Calculations on Se substituting for N in Ti2N in P-3m1 (1 in 9) with r²SCAN yield a DOS near E_F (about ±0.4 eV) of 0.684 states/eV per atom.
With r2SCAN+SOC, we obtain for Mo substituting for Hf in Hf6Zr2N in Fm-3m (1 in 24) a DOS near E_F (about ±0.4 eV) of 1.013 states/eV per atom.
Calculations on Y2FeCo3Si4 in P-4m2 with r2SCAN+rVV10 yield a DOS near E_F (about ±0.4 eV) of 0.510 states/eV per atom.
With HSEsol, we obtain for substitutional iridium on the rhodium site (12-fold site) in LaRh6Sn4 in P-6m2 (1 in 18) a DOS near E_F (about ±0.4 eV) of 0.330 states/eV per atom.
Calculations on substitutional tantalum on the scandium site in ScPt2Ag in I4/mmm (1 in 8) with SCAN+rVV10 yield a DOS near E_F (about ±0.4 eV) of 0.337 states/eV per atom.
With HSE, we obtain for substitutional tantalum on the zirconium site in L21 Zr2TiAl (1 in 16) a DOS near E_F (about ±0.4 eV) of 0.480 states/eV per atom, a spin polarisation in the vicinity of the Fermi level of -31.77 % and a maximum site-projected spin moment of 1.869 Bohr magnetons.
Calculations on substitutional lead on the molybdenum site in MoRu2Ni2 in I4mm (1 in 5) with r²SCAN yield a DOS near E_F (about ±0.4 eV) of 1.214 states/eV per atom.
Calculations on substitutional sulfur on the nitrogen site in V3PdN in R-3m (1 in 7) with HSE (remark: doubtful: the cells may differ in a second way, such as a distortion that only some of them made, so their differences needn't come from the stated change) yield a DOS near E_F (about ±0.4 eV) of 0.514 states/eV per atom.
With HSE, we obtain for a neutral Ga vacancy (site 2 of 3) in Sr4Ga3Ge in Pmm2 (32-atom cell) a DOS near E_F (about ±0.4 eV) of 0.538 states/eV per atom.
Calculations on Hf3Te2 in I4/mmm with optB86b-vdW+U yield a DOS near E_F (about ±0.4 eV) of 0.666 states/eV per atom.
Calculations on a neutral Fe vacancy in Zr4FeCo in I422 (24-atom cell) with GGA-PBEsol yield a DOS near E_F (about ±0.4 eV) of 1.206 states/eV per atom.
With HSE, we obtain for a neutral oxygen vacancy (site 2 of 3) in Ag2P2O7 in C2/m (33-atom cell) a DOS near E_F (about ±0.4 eV) of 0.194 states/eV per atom.
With GGA-PBEsol, we obtain for substitutional selenium on the fluorine site in SrAuF4 in I4/mcm (1 in 16) a DOS near E_F (about ±0.4 eV) of 0.388 states/eV per atom.
With HSE, we obtain for NbSi4C5 in I-4m2 a DOS near E_F (about ±0.4 eV) of 0.225 states/eV per atom.
With optB88-vdW, we obtain for Ta2Mo2SSe7 in Pm a DOS near E_F (about ±0.4 eV) of 0.541 states/eV per atom.
Calculations on a neutral palladium vacancy in V6CoPd in Pm-3 (32-atom cell) with DFT-LDA yield a DOS near E_F (about ±0.4 eV) of 1.282 states/eV per atom.